Task: estimate the r2SCAN result for WTa6 (space group C2/m).
Answer: average distance from Ta to its 8 nearest neighbors 2.850 Å

Task: estimate the r2SCAN result for Ta2Cr3Mn (space group Cmmm).
Answer: average distance from Ta to its 8 nearest neighbors 2.619 Å

Task: estimate the r2SCAN result for Nb6TaMo (space group Cmcm).
Answer: average distance from Ta to its 8 nearest neighbors 2.855 Å